DFT results

Task: estimate the r²SCAN result for an In atom (with a share of the trapped electrons; neighbours O at 2.05, 2.19, 2.25 and 2.27 Å; nearest metal Zn at 2.93 Å; 1.76 Å from the defect) at an O vacancy (charge 0; the missing O was bonded to 2 In and 1 Zn; nearest metals Zn at 1.7 Å, In at 1.8 Å, In at 2.3 Å, Ga at 3.2 Å and Ga at 3.2 Å) in a-InGaZnO4 model prepared by cooling at 270 K/ps (remark: such values missed their lab check, which had only other elements; a learned potential made the glass).
Answer: quadrupole coupling C_Q of ¹¹⁵In -270 MHz and field-gradient asymmetry η 0.70